the reactant complex of the gas-phase oxidative addition Rh(hfac)(CO) + NH3 → RhH(hfac)(NH2)(CO), singlet; hfac: hexafluoroacetylacetonate by ωB97X-D3(BJ) → distance between the N and H atoms whose bond is broken in the reaction 1.02 Å, Mayer bond order (MBO) of the N–H bond cleaved during the reaction 0.96, Rh-N internuclear distance for the bond formed in going from reactants to products 2.08 Å, Mayer bond order of the Rh–N bond formed in the reaction 0.57, Rh-H internuclear distance for the bond formed in going from reactants to products 2.55 Å, Mayer bond order of the Rh–H bond formed in the reaction 0.00